Simulation summary

r2SCAN+rVV10 with HSE06 band edges predicts that O on Bi's site in Ca4Bi2O (space group I4/mmm) has a zero phonon line (hole capture at charge 0) of 1.06 eV and a relaxation energy (hole capture at charge 0) of 0.87 eV.
r2SCAN with HSE06 band edges gives Ta$_{\mathrm{Ge}}$ in GeTa$_{2}$O$_{6}$ (space group Cc) a zero phonon line (hole capture at charge +2) of 1.79 eV, a relaxation energy (hole capture at charge +2) of 0.82 eV, a mean phonon energy (hole capture at charge +2) of 83 meV, a lower bound on the Huang Rhys factor (hole capture at charge +2) of 9.9, a classical barrier to nonradiative capture (hole capture at charge +2) of 0.28 eV and an emission peak if radiative (hole capture at charge +2) of 0.96 eV.
r2SCAN+rVV10 with HSE06 band edges predicts that P$_{\mathrm{S}}$ in anorpiment (As$_{2}$S$_{3}$) (site 2i at 0.31 0.78 0.62) has a zero phonon line (electron capture at charge 0) of 1.46 eV, a relaxation energy (electron capture at charge 0) of 0.32 eV, a mean phonon energy (electron capture at charge 0) of 27 meV, a lower bound on the Huang Rhys factor (electron capture at charge 0) of 12.0, a classical barrier to nonradiative capture (electron capture at charge 0) of 1.01 eV and an emission peak if radiative (electron capture at charge 0) of 1.14 eV.
r2SCAN with HSE06 band edges predicts that Pt on Si's site in α-quartz SiO2 (space group P3221) has a zero phonon line (electron capture at charge 0) of 4.08 eV, a relaxation energy (electron capture at charge 0) of 1.06 eV, a mean phonon energy (electron capture at charge 0) of 88 meV, a lower bound on the Huang Rhys factor (electron capture at charge 0) of 12.0, a classical barrier to nonradiative capture (electron capture at charge 0) of 2.15 eV and an emission peak if radiative (electron capture at charge 0) of 3.02 eV.